cubic C in Fd-3m, osmium substitutional, charge +1, spin 1/2, about D2d symmetry, nucleus: Os with 12 C at 1.83 to 2.59 Å, part of the defect and with the most spin by PBEsol on HSE06 geometries (remark: transition-metal guests' couplings missed their lab check; not a gapped ground state in this method; much of the isotropic part may be the PAW potential's error; the PAW potential made test molecules' isotropic parts too large; the orbital term is left out, and may be large; the isotropic part lacks core polarization) → A_iso(¹⁸⁹Os) -61.8 MHz
bixbyite In2O3, osmium substitutional on indium, charge +2, spin 3/2, on the In site with 6 O at a mean 2.18 Å, about S6 symmetry, nucleus: Os with 6 O at 1.97 to 1.98 Å, part of the defect and with the most spin by HSE06 (remark: transition-metal guests' couplings missed their lab check; much of the isotropic part may be the PAW potential's error; the PAW potential made test molecules' isotropic parts too large; the orbital term is left out, and may be large; the isotropic part lacks core polarization; in a test radical the isotropic part was over 25% off the all-electron value) → A_iso(¹⁸⁹Os) -280 MHz
zinc-blende GaP in F-43m, Os on Ga's site, charge 0, spin 1/2, about C3v symmetry, nucleus: Os with 4 P at 2.27 to 2.30 Å, part of the defect and with the most spin by DD-PBE0 on HSE06 geometries (remark: transition-metal guests' couplings missed their lab check; much of the isotropic part may be the PAW potential's error; the PAW potential made test molecules' isotropic parts too large; the orbital term is left out, and may be large; the isotropic part lacks core polarization) → A_iso(¹⁸⁹Os) -83.0 MHz